Simulation summary

BeVSi2O6 (C2/c) was studied in r²SCAN+U, where its effective mass of holes at 12° to the a-axis equals 45 m0 and its hole effective mass along the b axis equals 48 m0. Within DFT (r2SCAN), Ca3PuN4 (P2/c) is found to have a magnetization M of 0.00 μ_B/atom. Within DFT (r2SCAN), IrCu8 (I4/mmm) is found to have an average interband ε₂ between 800 and 2500 nm of 39. Within DFT (r2SCAN), SrMg6In6 (Immm) is found to have a width of the hyperbolic region of 0.00 eV and an average interband ε₂ between 800 and 2500 nm of 65. CuAuZn2 (Pmmn) was studied in DFT (r2SCAN), where its minimum Cu–Zn interatomic distance equals 2.66 Å and its minimum Au–Zn interatomic distance equals 2.67 Å. CsCrSe3 (P-1) was studied in r²SCAN+rVV10, where its convex hull distance ΔE_hull equals 92 meV/atom, its atomization energy per atom equals 3.39 eV atom⁻¹ and its mass density equals 4.65 g/cm3. Within hybrid DFT (HSE06), Sm(HSeO3)(SeO3)·2H2O (P212121) (remark: 4f levels left out) is found to have a computed band-gap energy of 6.00 eV. Within DFT (r2SCAN), Pd3AuZn4 (P4/mmm) is found to have a density of states at the Fermi level of 0.26 per eV per atom.